Simulation summary

Within RPBE, Y on Au's site in Au [Fm-3m] (remark: the same calculation in PBEsol missed its lab check) is found to have a diagonal component of the isotropic elastic dipole tensor, P11 = P22 = P33 (positive for lattice expansion) of 6.7 eV. Within LAK + Landauer transport, the O interstitial solute at the 77° (9 -5 -4 -3)/(-3 8 -5 -7) asymmetric GB in hcp-Ru (116 sites prescreened with a machine-learned potential, this one at rank 10 from the most stable, 1.09 solute atoms per square nanometre) (remark: the same calculation in r2SCAN missed its lab check on pure metals' clean boundaries) is found to have an excess specific resistance relative to the clean boundary of 0.027 fΩ m², a resistance-area product of 0.740 fΩ m², an average electron reflection coefficient, incident from the (9 -5 -4 -3) grain of 52.3 %, an average electron reflection coefficient, incident from the (-3 8 -5 -7) grain of 55.9 % and an areal Landauer conductance of 0.7315 ×10¹⁵ S/m². ion-pair production in the gas phase (e + SiH2Br → SiH2⁺ + Br⁻ + e) was studied in PBE0-D3(BJ)//ωB97X-D3(BJ) (remark: not checked against measurements), where its Eth (thermochemical, 0 K) equals 8.90 eV. Within scalar-relativistic PBE0, an isolated pair of neutral Ar and Ge atoms (lowest electronic state found, spin-unrestricted) (remark: unlike r2SCAN's) is found to have a net number of unpaired electrons at 0.5 Å of 2. A Zn atom (bonded to 4 O; to 5 O without the defect; 3.56 Å from the defect) at an O vacancy holding two H (charge +2; as one H on metal and a hydroxyl; the missing O was bonded to 2 In and 1 Ga; nearest metals Ga at 1.9 Å, In at 2.0 Å, In at 2.3 Å, Ga at 3.3 Å and Zn at 3.6 Å) in amorphous InGaZnO4 quenched at 3 K/ps was studied in HSE06 on r²SCAN geometries (remark: such values missed their lab check; a learned potential made the glass), where its ⁶⁷Zn quadrupole coupling C_Q (eQV_zz/h) equals -27.2 MHz. Within r²SCAN-D4//ωB97X-D3(BJ), the gas-phase ion-pair formation e⁻ + SiCl2(OtBu) → SiCl(OtBu)⁺ + Cl⁻ + e⁻ (remark: not checked against measurements) is found to have an Eth (thermochemical, 0 K) of 7.87 eV. Within r²SCAN+rVV10//rev-vdW-DF2, Ru3(CO)12 sublimation (molecular crystal, space group P21/c, Z = 4 in the primitive cell) (remark: the same calculation in rev-vdW-DF2 missed its lab check on differences between like compounds) is found to have a static energy of sublimation ΔE_sub, phonons and molecular vibrations excluded of 133.7 kJ mol⁻¹ and a molar enthalpy of sublimation at T = 298 K of 127.7 kJ mol⁻¹. MoCl5 adsorbed on a full inhibitor layer of benzenethiol (bound by PhSH + NH2* → C6H5S* + NH3; 3.4 per nm²) on non-crystalline Si3N4 with 4.3 surface NH2 and 4.3 surface NH per square nanometer (1.16 nm² periodic slab model) was studied in r²SCAN+rVV10 (remark: one patch of a glass that a learned potential made; the slab has a lower form), where its minimum Cl(molecule)–H(inhibitor) distance equals 2.88 Å, its height of the precursor Mo atom above the topmost heavy atom of the undisturbed layer equals 1.5 Å and its q_Bader of the adsorbed molecule equals -0.17 e. A Cl atom (bonded to Al) of intact adsorbed AlCl3 on clean Si(100)-p(2×2) with buckled dimers (at a coverage of 0.85/nm²) was studied in r²SCAN ΔSCF on r²SCAN+rVV10 geometries (remark: its lab check passed, but had no case like this), where its Cl 2p3/2 core-level binding energy (CLBE, from the surface's pre-adsorption vacuum level, aligned to one measured peak) equals 204.53 eV. Within r²SCAN-D4//ωB97X-D3(BJ), the gas-phase dissociative ionization e⁻ + SiH2MeCl → SiH2Me + Cl⁺ + 2 e⁻ (remark: not checked against measurements) is found to have an Eth (thermochemical, 0 K) of 17.72 eV. Within RPBE, the aluminum adatom on the aluminum-terminated (11-1) face of CuAl (C2/m) (reconstructed within the 1×1 surface cell to the lowest energy found, bulk cell angle β = 125°) (remark: not checked against measurements; another, rearranged cut of this plane is lower; this form of the face wouldn't be stable in equilibrium) is found to have an effective formation energy, measured from the perfectly stoichiometric bulk crystal at 300 °C of -0.02 eV. Within r²SCAN+rVV10//rev-vdW-DF2, the surface step NH3* + F* ⟶ NH2* + HF* on θ-CuAl2(001) terminated by Al (remark: the same calculation in rev-vdW-DF2 missed its lab check) is found to have an energy barrier measured from the isolated adsorbed reactants of 1.52 eV. Within PBE0-D3(BJ)//ωB97X-D3(BJ), the gas-phase dissociative ionization e⁻ + InMe(NHMe) → In(NHMe) + CH3⁺ + 2 e⁻ (remark: not checked against measurements) is found to have an Eth (thermochemical, 0 K) of 10.83 eV. gaseous HfCl3(OiPr) (name: trichloro(isopropoxo)hafnium) was studied in ωB97M-V//ωB97X-D3(BJ), where its Hf 5d component of the MO hosting the attached electron after geometry relaxation of the anion equals 59 %, its Hf 6s component of the MO hosting the attached electron after geometry relaxation of the anion equals 25 %, its Cl 3p component of the MO hosting the attached electron after geometry relaxation of the anion equals 7 %, its portion of the geometry-optimised anion's extra-electron orbital falling outside the shells occupied in the free atoms equals 8 % and its root-mean-square radius of the excess electron's orbital at the optimized anion geometry equals 1.8 Å. Within HSE06 on r²SCAN geometries, an In atom (neighbours O at 2.09, 2.12, 2.17, 2.22 and 2.31 Å; nearest metal Ga at 3.18 Å; 4.7 Å from the defect) at an O vacancy (charge +1; the missing O was bonded to 3 Ga; nearest metals Ga at 2.0 Å, Ga at 2.1 Å, Ga at 2.4 Å, Ga at 2.8 Å and Ga at 3.3 Å) in amorphous In-Ga oxide (In:Ga = 1:2) (remark: a learned potential made the glass; this form is never the stable one in HSE06) is found to have a s contribution to the local spin moment in the PAW sphere of 0.004 electrons, a p-projected spin density integrated over the atomic PAW sphere of 0.001 electrons and a d-projected spin population within the atomic PAW sphere of 0.001 electrons. Within r2SCAN, an O atom (bonded to 1 In, 1 Ga and 2 Zn at 1.93 to 2.19 Å) in amorphous In-Ga-Zn oxide (In:Ga:Zn = 1:1:2) (defect-free, quenched sample 3) (remark: such values missed their lab check; a learned potential made the glass) is found to have a ¹⁷O quadrupolar coupling constant C_Q of 2.45 MHz and an asymmetry parameter η of the electric field gradient tensor of 0.50. acetylacetone (enol) adsorbed on aminated monoclinic HfO2(001), with 3.8 bridging NH2 and 3.8 bridging OH per nm² (0.95 intact molecules per nm²) was studied in RPBE-D3//r²SCAN+rVV10 (remark: not checked against measurements; the surface is metastable, as it has a lower form; at best metastable, as a reacted form is lower in r2SCAN+rVV10), where its ΔE_ads (negative means binding) equals -0.56 eV. Chevrel-phase LaMo6S8 (after r2SCAN structural relaxation) was studied in LAK, where its average Fermi velocity equals 1.57 ×10⁵ m/s. MoCl5 adsorbed on amorphous SiO2 with a methylated surface, used as a model of SiOCH, having 2.8 Si-CH3 and 1.4 OH per square nanometer (1.45 nm² periodic slab model) was studied in transition-state theory on r²SCAN+rVV10 (remark: not checked against measurements; one patch of a glass that a learned potential made; the slab may have a lower form), where its Arrhenius activation energy of molecular desorption at 250 °C equals 0.69 eV, its log10 of the pre-exponential factor for molecular desorption in s⁻¹ at 250 °C equals 17.5, its common logarithm of k_des in s⁻¹ for the molecularly adsorbed species leaving intact at 150 °C equals 9.2, its common logarithm of k_des in s⁻¹ for the molecularly adsorbed species leaving intact at 250 °C equals 10.8, its common logarithm of k_des in s⁻¹ for the molecularly adsorbed species leaving intact at 350 °C equals 11.9 and its common logarithm of k_des in s⁻¹ for the molecularly adsorbed species leaving intact at 450 °C equals 12.6. Within r2SCAN, ZrO2 (polar orthorhombic Pca2₁) doped with Mg on 3.12% of the cation sublattice and charge-balanced by vacancies on 1.56% of O sites (Zr31MgO63 SQS (one configuration), (111) film strained biaxially by -1%, collective polarization reversal with role reversal of polar and spacer layers) (remark: the same calculation in r2SCAN+rVV10 missed its lab check; real films switch at far lower fields) is found to have an intrinsic coercive field from the maximum slope of the switching path, forward of 8.4 MV/cm and a homogeneous-switching coercive field from the path's steepest slope, backward of 5.5 MV/cm. TaNI3* + HI* formation from Ta(HI)NI3* on the (10-11) plane of ε-TaN with a terminating N layer was studied in harmonic transition-state theory on r²SCAN+rVV10//rev-vdW-DF2 (remark: the same calculation in rev-vdW-DF2 missed its lab check on barriers; the path may rise further; only an estimate, as no saddle converged), where its log10 kf(200 °C) in s⁻¹ equals 12.2, its log10 kf(300 °C) in s⁻¹ equals 12.2, its log10 kf(400 °C) in s⁻¹ equals 12.2 and its log10 of the reverse rate constant in s⁻¹ at 300 °C, per site at unit coverages equals -4.5. Within r2SCAN, O vacancy in a-Ga2O3 (realization no. 8 of the 180-atom cell, electron chemical potential at the CBM, atomic reference ½O2) (remark: a learned potential made the glass; not checked against measurements) is found to have a minimum formation energy among the sites for charge +2 of 3.79 eV and a minimum formation energy among the sites for charge 0 of 2.92 eV. the surface reaction CH2CH_ads → C2H2_ads + H_ads on NiAl(110), Al/Ni termination was studied in r²SCAN+rVV10//rev-vdW-DF2 (remark: the same calculation in rev-vdW-DF2 missed its lab check), where its forward activation barrier from the adsorbed reactant equals 0.50 eV. the electron-impact fragmentation of AlH(OSiH3) gas into the positive ion AlH⁺ and the negative ion SiH3O⁻ was studied in r²SCAN-D4//ωB97X-D3(BJ) (remark: not checked against measurements), where its Eth (thermochemical, 0 K) equals 9.38 eV.